First-principles data

## Y₅NiSe₄ (I4/m, tetragonal), (001) in-plane biaxial strain of +1.6%
DFT-HSE06 results
V/N: 24.2 Å³/atom